Calculated properties

hexagonal TlSbO₃ (P6₃22) / r²SCAN+rVV10 / computed energy band gap: 2.7 eV